DFT results

Q: What does r²SCAN+rVV10 give for the band of the bend of OH bonded to Si (the highest in wavenumber of 3 such; one mode per cell) at the reacting site before the step Hf-O-H* + TiCl4 → Hf-O-TiCl3* + HCl (earlier: HfCl4 binds at O-H and loses Cl as HCl, then H2O replaces the grafted group's Cl with OH, releasing HCl (three times)) on α-cristobalite SiO2(101) with 4.9 single silanols per nm² (1.6 nm² cell) (remark: such values missed their lab check in r2SCAN+rVV10)?
A: The harmonic frequency is 1088 1/cm and the harmonic frequency with H replaced by D is 809 1/cm.